interstitial H in amorphous In-Ga-Mg oxide (In:Ga:Mg = 1:1:1), 154-atom sample no. 5 by HISS + transition-state theory with r2SCAN prefactors (remark: a learned potential made the glass; the activation energy is too high, to judge by measurements on In-Ga-Zn oxides) → log10 D_eff [cm²/s] (T = 100 °C, EF = CBM, trapping at q = -1) -27.6, log10 D_eff [cm²/s] (T = 200 °C, EF = CBM, trapping at q = -1) -21.7, log10 D_eff [cm²/s] (T = 300 °C, EF = CBM, trapping at q = -1) -17.9, log10 D_eff [cm²/s] (T = 400 °C, EF = CBM, trapping at q = -1) -15.2
paraguanajuatite (bismuth(III) selenide), Pt in an interstitial position (Pt_i) by r2SCAN+rVV10 → Bader charge of the Pt atom in charge state +4 0.23 e, Bader charge of the Pt atom in charge state +3 0.19 e, Bader charge of the Pt atom in charge state 0 -0.28 e
amorphous oxide of In and Zn in the atomic ratio 2:1, In atom (bonded to 6 O at 2.11 to 2.40 Å), defect-free quenched configuration #7 by LAK on r2SCAN geometries (remark: such values missed their lab check, which had only other elements; a learned potential made the glass) → ¹¹⁵In quadrupolar coupling constant C_Q -140 MHz
the gas-phase dissociative electron attachment e⁻ + AuCl(PMe3) → Au(PMe3) + Cl⁻ by CCSD(T)//ωB97X-D3(BJ) (remark: not checked against measurements) → thermochemical threshold Eth(0 K) 1.09 eV
diamond-cubic germanium, Al-S pair (Al_Ge–S_Ge), lowest-energy configuration for each charge state by HSE06 → formation enthalpy change ΔHf of the defect (q = -1, EF = E_VBM) at -1.5% hydrostatic volumetric strain 16 meV, formation enthalpy change ΔHf of the defect (q = -1, EF = E_VBM) at +1.5% hydrostatic volumetric strain -24 meV, strain-induced change in formation energy of the defect in charge state -1 with the Fermi level at the valence band maximum, most favourable orientation, (001) biaxial strain of -2% -169 meV, formation enthalpy change of the defect in charge state -1 with uniaxial loading along [110] to -1% strain, preferred orientation, Fermi energy at the valence-band edge -108 meV, formation enthalpy change of the defect in charge state -1 with uniaxial loading along [110] to +1% strain, preferred orientation, Fermi energy at the valence-band edge -112 meV
wurtzite AlN in P63mc, Ti on Al's site, charge 0, spin 1/2, about Cs symmetry, nucleus: Ti with 4 N at 1.96 to 2.06 Å, part of the defect and with the most spin by PBEsol on HSE06 geometries (remark: not checked against measurements) → ⁴⁷Ti quadrupolar coupling constant 33.6 MHz
aqueous cleavage of the Si-C bond of SiF3-CH=CH2 (a cluster model of a low-k film, as made or after a plasma) by water, neat H₂O, 3 added explicit H₂O, associative route other than the lowest-lying one located by LC-ωPBE-D3(BJ)/SMD//B3LYP-D4 (remark: this method missed its lab check) → largest free energy barrier at 25 °C measured from the reactants or any preceding minimum 118.7 kJ mol⁻¹
InGaZnO4 in P2/m, F on O's site next to interstitial F, with its cations ordered, on the O site with 2 Ga + 2 Zn neighbours at a mean 1.99 Å, net spin 1 μB at charge +1 and 0 μB at charge 0 by HSE06 (remark: such energies were too low in their lab check) → classical (Franck-Condon) emission energy for radiative electron capture at charge +1 0.93 eV, vertical optical transition energy for hole ionization at q = +1 2.09 eV
diffusion of the interstitial O in bulk tetragonal MoSi2 by PBEsol (remark: the same calculation in r2SCAN missed its lab check) → Em 0.87 eV
hydroxylated α-cristobalite SiO2(101) (single silanols, 4.9 OH/nm²), P atom (in a molecule with no bond to the surface; bonded to 3 C) of intact adsorbed PEt3, coverage = 0.61/nm2 by PBEsol ΔSCF on r2SCAN+rVV10 geometries (remark: not checked against measurements) → core-level P 2p3/2 binding-energy shift (relative to P bonded to 3 C in gaseous PEt3) 0.23 eV
the reaction Co(tmeda)(C2H5)Cl* → Co(tmeda)Cl* + C2H5* on Co(0001), tmeda: tetramethylethylenediamine by harmonic transition-state theory on rev-vdW-DF2 (remark: this method missed its lab check on barriers; the path may rise further; the barrier may be far too high, as the path may not begin at the reactant's lowest pose; only an estimate, as no saddle converged) → 200 °C forward rate constant, log10(k/s⁻¹) 1.0, 300 °C forward rate constant, log10(k/s⁻¹) 2.8, 400 °C forward rate constant, log10(k/s⁻¹) 4.0
the reaction CH3CH2OH* → CH3CH2O* + H* on Ru(0001) precovered with 2.9 CH2CHCH2 per nm², 1.02 nm² cell by harmonic transition-state theory on RPBE//rev-vdW-DF2 → log10 of the reverse rate coefficient in s⁻¹ per surface site at 300 °C, for unit coverages of the reacting species 4.6
silicon carbodiimide nitride in Aea2, No. 41, Co in an interstitial position (Co_i) by HSE06 (remark: a lower state may be missing; less sure for a partly filled d or f shell; the host's gap may be too narrow; this method missed its lab check) → (-/2-) charge transition level above the VBM 4.39 eV, (-/2-) charge transition level below the CBM 1.39 eV
clean (001)-oriented monoclinic HfO2 surface, surface O atom (bonded to 2 Hf, and to Al of the adsorbate; 0.1 Å below the adsorbate-free surface's top heavy atom; one of 2 alike) beside intact adsorbed AlCl3, coverage = 0.95/nm2 by HSE06 ΔSCF on r2SCAN+rVV10 geometries (remark: its lab check passed, but had no case like this; the surface is metastable, as it has a lower form; at best metastable, as a reacted form is lower) → O 1s BE (vs. E_vac of the adsorbate-free surface, one-point calibration to experiment) 535.81 eV, binding energy offset of the oxygen 1s photoemission peak from the substrate's own peak -0.23 eV
amorphous Si2N2O with 1.7 NH2, 3.4 OH and 3.4 NH per nm², etch step (*NH)2(*O)SiF + HF(g) + NH3(g) → (*NH)2SiF2 + *OH + NH3(g) (HF breaking the Si-O back bond, with NH3 as the proton's relay), at the Si that starts bonded to F at 1.59, O at 1.64, N at 1.69 and N at 1.71 Å, whose 1.64 Å bond breaks, 1.18 nm² cell by HSE06-D3(BJ)//r2SCAN+rVV10 (remark: r2SCAN+rVV10 missed its lab check on barriers; a proton is already shared or passed in the adsorbed state; its edge-sharing tetrahedra may be unusually reactive; one patch of a glass that a learned potential made; one site of one small amorphous model; the surface is metastable, as it has a lower form) → activation energy Ea with respect to the adsorbed reactant state 1.29 eV
H_i close to the Si(001)–Al2O3 boundary, 0.0 Å into the amorphous Al2O3 from interface 2, the lower (001) face of Si against Al2O3, bonded to 1 Si at charge +1, bonded to 1 Si at charge -1 by HSE06 (remark: one site in one model; one charge is only metastable; its rebonding leaves an atom further out short of a bond; this method missed its lab check) → Et − Ev (0/-1), Si -0.54 eV, distance of the (0/-1) trap level below EC of Si 1.66 eV, E(0/-1) − EV, with EV of amorphous Al2O3 2.89 eV, EC − Et (0/-1, a-Al2O3) 2.55 eV
amorphous form of Ga2O3, O atom (bonded to 3 Ga; 2.91 Å from the defect) at interstitial H (charge -1; as a hydroxyl; nearest metals Ga at 2.4 Å, Ga at 2.6 Å, Ga at 2.8 Å, Ga at 2.8 Å and Ga at 2.9 Å) by HSE06 on r2SCAN geometries (remark: such values missed their lab check; a learned potential made the glass; metals trap two of the electrons) → ¹⁷O quadrupole coupling C_Q (eQV_zz/h) 6.36 MHz
gold in Fm-3m, No. 225, vacancy-mediated Ti diffusion, replacing gold, with a gold-site vacancy as its partner by PBEsol on r2SCAN geometries (remark: not checked against measurements; sensitive to the numerical settings; a moment differs between the k-meshes) → migration barrier in all three dimensions 1.28 eV
interstitial-type O defect near the interface of an orthorhombic HfO2(100) layer on non-crystalline SiO2, amorphous SiO2 layer, 4.8 Å away from interface 1, bonded to 2 silicon atom(s) when the charge is 0 and 2 when it is -2 by HSE06 (remark: one site in one model; a metastable level; the defect moves or rebonds away from this site; its depth differs with its charge; this method missed its lab check) → E(-1/-2) − EV, with EV of amorphous SiO2 3.06 eV, EC − Et (-1/-2, a-SiO2) 4.41 eV
Si-H oxidation in SiH2(NH2)-H by aqueous HO2⁻ (H-rich nitride or polysilazane cluster model), reactants plus 3 explicit H2O, etchant conc. 1 M, multistep oxidative route by ωB97M-V/SMD//B3LYP-D4 (remark: this method missed its lab check) → Gibbs free energy of the reactant complex relative to the separated reactants at 25 °C 12.9 kJ mol⁻¹, relative free energy ΔG of the adduct IM1 at 25 °C (separated reactants taken as zero) 14.6 kJ mol⁻¹, G_rel of the 2nd TS (H transfer, 25 °C, reference: reactants at infinite separation) 22.2 kJ mol⁻¹, free energy of intermediate 2 (an adduct) with respect to the isolated reactants at 25 °C -21.7 kJ mol⁻¹, free-energy change at 25 °C on going from the isolated reactants to the third transition state (formation of the Si-O bond) 30.7 kJ mol⁻¹, G(INT3, adduct) − G(separated reactants) at 25 °C -6.6 kJ mol⁻¹
Si-substituted InAlP2 (P-4m2, 6.25% of Al atoms replaced, dopant density 6.8×10²⁰ cm⁻³), atomically ordered alloy, neutral dopants on a regular lattice, r2SCAN cell of the dopant-free crystal, SOC off by LAK on r2SCAN geometries (remark: not checked against measurements) → number of delocalised electrons contributed per dopant 1
the reaction SiH4* → SiH3* + H* on Ni/Si-terminated NiSi(111) precovered with 1.9 dmap per nm², 1.54 nm² cell, dmap: 1-dimethylamino-2-propoxide by harmonic transition-state theory on r2SCAN+rVV10//rev-vdW-DF2 (remark: the same calculation in rev-vdW-DF2 missed its lab check on clean surfaces' barriers; an adsorbed state may be short-lived; the layer has a lower arrangement that the search missed) → 200 °C forward rate constant, log10(k/s⁻¹) 7.8, 300 °C forward rate constant, log10(k/s⁻¹) 8.6, 400 °C forward rate constant, log10(k/s⁻¹) 9.2
ferroelectric o-phase (Pca21) Hf0.5Zr0.5O2 (001) layer between two grounded Ni (111) contacts, 8-cation-plane slab with ordered cations, fcc Ni epitaxially strained to the slab, atomically abrupt contacts, no domain walls, zero of polarization at cubic fluorite by PBEsol on r2SCAN+rVV10 geometries (remark: the same calculation in r2SCAN+rVV10 missed its lab check; includes any change in the interface's bonding) → electron barrier change ΔΦn upon polarization switching (away from the electrode minus toward it) -0.67 eV
single tungsten adatom at the B-type step edge, with its triangular microfacet, on copper (111) by PBEsol (remark: the adatom is metastable, as it's lower once it enters or rearranges the surface; functionals disagree on its spin) → E_step − E_terrace (adatom at the lower step edge) -1.280 eV
InP(110) surface without adsorbates, reaction H2O → OH* + H* (dissociative adsorption), cell cross-section 1.47 nm² parallel to the surface by transition-state theory on r2SCAN+rVV10 (remark: this method missed its lab check on barriers) → lg(r/s⁻¹) per free surface site, gas → TS, 1 Torr, 200 °C -2.0, lg(r/s⁻¹) per free surface site, gas → TS, 1 Torr, 300 °C -1.3, lg(r/s⁻¹) per free surface site, gas → TS, 1 Torr, 400 °C -0.7, log10(k/s⁻¹) from the adsorbed state at 100 °C -5.1, log10(k/s⁻¹) from the adsorbed state at 200 °C -1.4, log10(k/s⁻¹) from the adsorbed state at 300 °C 1.1
Al(N(CH3)2) adsorbed on Al/Rh-terminated RhAl(110) precovered with 11.9 Al per nm², 1.01 nm² of surface per periodic cell by RPBE//rev-vdW-DF2 (remark: the same calculation in rev-vdW-DF2 missed its lab check on clean surfaces) → E_form using solid Al and CH4, NH3 and H2 gases as references 1.47 eV, ΔE_ads relative to the clean surface (positive = weaker adsorption) 0.71 eV
w-GaN:Lu with Lu at 33.3% of cation sites, (0001) monodomain film, in-plane biaxial strain +2%, a single quasi-random Ga32Lu16N48 configuration by r2SCAN+rVV10 (remark: not checked against measurements) → stiffness coefficient C11 244 GPa, stiffness coefficient C12 120 GPa, stiffness coefficient C13 114 GPa, stiffness coefficient C33 198 GPa, stiffness coefficient C44 81 GPa
Si-Ti co-doped Pbcn HfO2 (3.12 cat.% Si, 3.12 cat.% Ti), 0 GPa, Hf30SiTiO64 quasirandom supercell, single configuration by r2SCAN+rVV10 → effective coordination number around O 2.9, average first-shell bond length of O 2.060 Å
amorphous oxide of In and Zn in the atomic ratio 1:3, O atom (bonded to 2 In and 2 Zn; 3.71 Å from the defect) at an O vacancy (charge +2; the missing O was bonded to 1 In and 3 Zn; nearest metals Zn at 2.3 Å, Zn at 2.3 Å, Zn at 2.5 Å, In at 2.5 Å and Zn at 3.1 Å) by LAK on r2SCAN geometries (remark: such values missed their lab check; a learned potential made the glass; includes a lasting rearrangement of the glass; the sign means little, as η is near 1) → ¹⁷O quadrupole coupling C_Q (eQV_zz/h) 2.02 MHz
elementary step *C2H6 → *C2H5 + *H on the Si/Ti-terminated (131) facet of TiSi2 (C54 structure, a < b < c) by harmonic transition-state theory on r2SCAN+rVV10//rev-vdW-DF2 (remark: the same calculation in rev-vdW-DF2 missed its lab check on barriers; the barrier may be too low, as DFT didn't follow the whole path) → 200 °C forward rate constant, log10(k/s⁻¹) 3.3, 300 °C forward rate constant, log10(k/s⁻¹) 4.7, 400 °C forward rate constant, log10(k/s⁻¹) 5.7, log10 of the reverse rate coefficient in s⁻¹ per surface site at 300 °C, for unit coverages of the reacting species 7.5, common logarithm of the reaction probability per molecule striking the surface from the gas at 300 °C -4.9
wurtzite GaN with Li on 4.17% of the cation sites and P on 4.17% of the cation sites, stress-free, one quasi-random Ga44Li2P2N48 cell, lowest unconstrained path found for polarization reversal in 48 formula units by HSE06 on r2SCAN+rVV10 geometries → theoretical energy band gap (at the transition state) 2.7 eV
cubic scandia in Ia-3, No. 206, substitutional N on the O site (N_O), charge +2, C1 symmetry, local vibrational mode: the only one, mainly a stretch of O-N by r2SCAN → proportion of the vibrational mode's kinetic energy localised on the nitrogen of the defect 0.55, fractional contribution to the kinetic energy of the mode from one oxygen atom located 1.38 Å from the defect nitrogen 0.45, displacement angle θ relative to ⟨110⟩ (defect N) 6 °